Calculated properties

r²SCAN+U predicts that MnVO3-I (at T = 300 K) has a frequency below which heat is carried in 100 nm grains (50%) of 102 cm-1 and a frequency below which heat is carried in 100 nm grains (90%) of 278 cm-1.

r²SCAN+SOC gives electron carriers in antiperovskite Sr3PbO (space group Pm-3m, No. 221) (remark: The undoped crystal's own electrons and holes change the coefficient by 10 μV/K or more up to 10¹⁹ per cm³ at 300 K, up to 10²⁰ at 600 K and up to 10²⁰ at 900 K, and the second set's often at heavier doping and lower temperature too. Those values, of which some even have their sign reversed, hang on the gap, and on giving electrons and holes the same relaxation time. r2SCAN usually makes a gap too narrow. HSE06 gives these bands a gap of 0.02 eV) a highest power factor over relaxation time (with a coefficient of at least 100 microvolt per K, 900 K) of 19 ×10¹⁰ W/(m K² s).

r²SCAN+rVV10 predicts that Sr5P4 (space group Cmce) (at 300 K) has a lattice thermal conductivity of 2.2 W/(m K), an isotopically pure lattice thermal conductivity of 2.2 W/(m K), a lattice thermal conductivity in 100 nm grains of 1.5 W/(m K), a lattice thermal diffusivity of 1.5 mm²/s, an isochoric heat capacity of 1.42 MJ/(m³ K) and a heat capacity weighted anharmonic linewidth percent of frequency of 2.5.

r²SCAN+rVV10 predicts that Ba3BAsS7 (space group Pnma, No. 62) (at T = 300 K) has a frequency below which heat is carried (50%) of 33 cm-1 and a frequency below which heat is carried (90%) of 122 cm-1.

r2SCAN gives InAlN2 (space group Pna21) a rms displacement along one axis at 298 K (In) of 0.065 Å, a rms displacement along one axis at 298 K (Al) of 0.060 Å and a rms displacement along one axis at 298 K (N) of 0.066 Å.

r2SCAN gives HfSiSe (space group P4/nmm) a phonon energy below which half of the resistivity at 77 K lies of 13 meV.

r2SCAN gives BaAu (space group Pnma, No. 62) a highest phonon energy of 13 meV.

HSE06+SOC predicts that electrons in CuGa3As2Se2 (space group P-4m2) has a Seebeck coefficient at 900 K (doping 1e+18 per cm³) of -354 μV/K, a Seebeck coefficient at 900 K (doping 1e+19 per cm³) of -189 μV/K and a Seebeck coefficient at 900 K (doping 1e+20 per cm³) of -122 μV/K.